DFT results

Formula & Space group & System & Functional & Remark & Result & experimental value \\
\hline
CaPdPO$_6$ & No. 149 & biaxially strained by -2.4% in the (0001) plane & hybrid DFT (HSE06) & doubtful: the average over energy may be far from the value at the Fermi level itself, and can even change the other way & density of states within about 0.2 eV of the Fermi energy 0.444 states/eV per atom & - \\
Sn$_3$Si$_5$C$_6$Ge$_2$ & No. 156 & biaxially strained by -0.8% in the (0001) plane & vdW-DF-cx & - & density of states within about 0.4 eV of the Fermi energy 0.152 states/eV per atom & - \\
LaCrC$_2$ & No. 38 & at 8 GPa & DFT (LDA) & - & volume per atom 13.1 Å3/atom & - \\
PtTl$_2$F$_6$ & No. 164 & - & BEEF-vdW & - & heat of formation -1.80 eV/atom & - \\
SrPdH$_6$ & No. 166 & - & rMS-RPBEl & - & volume per atom 11.0 Å3/atom & - \\
Fr$_4$Mg$_2$Se$_3$S & No. 8 & - & DFT (PBEsol) & - & electron effective mass 0.21 m_e & - \\
Hf3Mn2Ag & P4/mmm & at 5 GPa & DFT (r2SCAN) & - & reflectance at 589 nm 49.43 %; index of refraction n for 589 nm light 3.829; Im(ñ) at 589 nm 2.640; index of refraction n for 193 nm light 1.699; Im(ñ) at 193 nm 2.509 & - \\
Nb2Pt2S7Te & Pm & - & DFT (LDA) & doubtful: it includes the strain energy of another functional's geometry & heat of formation -0.71 eV/atom & - \\
H4NiO2I2 & Pmna & at 2.5 GPa & PBEsol+DMFT & - & largest persistent d-electron local moment in the paramagnet 1.852 μ_B; largest instantaneous d-shell magnetic moment 1.894 μ_B & - \\
PbAuBiSe$_3$ & No. 11 & - & TM & doubtful: it includes the strain energy of another functional's geometry & heat of formation -0.29 eV/atom & - \\
Mg$_3$Pb$_5$S$_8$ & No. 160 & lattice fixed to that of Mg$_3$Cd$_5$S$_8$ & DFT (PBEsol) & - & calculated E$_g$^dir 0.424 eV & - \\
YAuOTe & No. 67 & - & DFT (r2SCAN) & - & heat of formation -2.02 eV/atom & - \\
C$_{12}$H$_{24}$N$_2$Te$_2$ & No. 2 & - & optB86b-vdW & doubtful: it includes the strain energy of another functional's geometry & heat of formation -0.08 eV/atom & - \\
Lu$_3$Zn$_4$Si$_2$ & No. 189 & - & hybrid DFT (HSE06) & without LO-TO splitting & maximum zone-center phonon frequency (no LO-TO splitting) 308 cm⁻¹ & - \\
Li$_2$SiSe$_3$ & No. 9 & - & DFT (PBEsol) & - & volume per atom 22.5 Å3/atom & - \\
Ba2PdGa3 & Fmmm & - & PET-OMat-S (machine-learned potential) & without LO-TO splitting & maximum zone-center phonon frequency (no LO-TO splitting) 185 cm⁻¹ & - \\
SnSi5Ge6 & P3m1 & - & GFN1-xTB (tight binding) & - & calculated VBM–CBM gap 0.00 eV & - \\
FeSi2 & Cmce & -3% biaxial strain in the (010) plane, other dimensions held & DFT (r2SCAN) & - & calculated E$_g$^dir 1.200 eV & unstrained FeSi2 (Cmce): smallest direct gap = 0.83 eV \\
SnInSbTe$_4$ & - & 2D form & DFT (r2SCAN) & doubtful & electron affinity (EA) 4.89 eV & - \\
Pt4In3Ge & I4/mmm & - & PET-OMAD-S (machine-learned potential) & doubtful: it relaxed to a cell whose proportions differ from the given one's by over 8% & volume per atom 17.1 Å3/atom & - \\
BaLaMn$_2$S$_5$ & No. 123 & biaxially strained by -0.75% in the (001) plane & DFT (PBEsol) & - & density of states within about 0.2 eV of the Fermi energy 0.380 states/eV per atom; spin polarization near the Fermi level -8.37 %; maximum local spin moment 3.650 μ_B; spin-orbit-induced magnetic anisotropy energy (positive for an easy axis) 0.013 meV atom⁻¹; magnetocrystalline anisotropy constant K (K > 0 for an easy axis) 0.101 MJ/m³; orbital moment m$_{orb}$ of the most strongly magnetic element 0.003 μ_B & - \\
FeCo8 & I4/mmm & -1% uniaxial strain along [100] & EAM (force field) & - & volume per atom 11.2 Å3/atom & - \\
Nb$_2$Sn$_3$S$_6$Se$_4$ & No. 156 & - & MACE-MPA-0 (machine-learned potential) & doubtful: it includes the strain energy of another functional's geometry & heat of formation -0.54 eV/atom & - \\
BSe & No. 166 & - & hybrid DFT (HSE06) & doubtful: it includes the strain energy of another functional's geometry & heat of formation -0.22 eV/atom & - \\
Sc$_3$C$_2$ & No. 164 & - & hybrid DFT (HSE06) & - & density of states within about 0.2 eV of the Fermi energy 0.217 states/eV per atom; polycrystalline shear modulus in the Voigt-Reuss-Hill approximation 37.10 GPa; E$_{VRH}$ 95.37 GPa; c$_{11}$ 228.1 GPa; c$_{12}$ 64.10 GPa; c$_{13}$ 18.70 GPa & - \\
C$_9$H$_5$N & No. 2 & under biaxial strain of +1.5% in the (001) plane, other dimensions fixed & HSE06+D3(BJ) & doubtful: a control may not isolate what it is meant to, or may not be quite as described & calculated VBM–CBM gap 3.88 eV & - \\
BeSn2ZnTe4 & C2/m & - & hybrid DFT (HSE06) & doubtful: it includes the strain energy of another functional's geometry & heat of formation -0.14 eV/atom & - \\
Au$_3$In$_2$ & No. 166 & - & rSCAN & doubtful: it includes the strain energy of another functional's geometry & total-energy difference E − E_P$\bar{3}$m1 67.57 meV atom⁻¹ & - \\
ZnIn2SnSb4 & Amm2 & - & WC & doubtful: it includes the strain energy of another functional's geometry & E − E(I$\bar{4}$2m ordering) 9.523 meV atom⁻¹ & - \\
SnSi7C2 & Cm & +0.8% biaxial strain in the (001) plane & DFT (r2SCAN) & - & volume per atom 17.2 Å3/atom & - \\
Zr$_4$FeIr$_3$ & No. 139 & - & DFT (PBEsol) & - & c$_{13}$ 175.4 GPa; c$_{33}$ 206.8 GPa; c$_{44}$ 57.92 GPa; maximum local spin moment 1.690 μ_B; Poisson's ratio (Voigt–Reuss–Hill average) 0.397; isotropic aggregate V$_P$ 4.511 km s⁻¹ & - \\
RbHg$_2$GaTe$_4$ & No. 23 & - & DFT (PBEsol) & - & electron effective mass 0.19 m_e & - \\